Calculated properties

## RaSn(BO3)2 [R-3]
DFT (r2SCAN) results
electric field gradient Vzz at Ra: -16.3 ×10²¹ V/m²
Ra-site field-gradient asymmetry parameter: 0.00
electric field gradient Vzz at Sn: 1.51 ×10²¹ V/m²
Sn-site field-gradient asymmetry parameter: 0.00
electric field gradient Vzz at B: 2.74 ×10²¹ V/m²
B-site field-gradient asymmetry parameter: 0.00

## Co3NiAs4 [Pm]
DFT (r2SCAN) results
electric field gradient Vzz at Ni: -0.84 ×10²¹ V/m²
Ni-site field-gradient asymmetry parameter: 0.06
magnitude of the Ni quadrupole coupling constant: 3.29 MHz
max. NQR freq. (Ni): 1.65 MHz

## CrRh₂Zn [P4/mmm, No. 123]
DFT (r2SCAN) results
electric field gradient Vzz at Zn: -0.42 ×10²¹ V/m²
Zn-site field-gradient asymmetry parameter: 0.62
magnitude of the Zn quadrupole coupling constant: 1.25 MHz
max. NQR freq. (Zn): 0.351 MHz

## La2Ga4O9 [Pbam]
DFT (r2SCAN) results
electric field gradient Vzz at La: -32.1 ×10²¹ V/m²
La-site field-gradient asymmetry parameter: 0.02
magnitude of the La quadrupole coupling constant: 160 MHz
max. NQR freq. (La): 34.3 MHz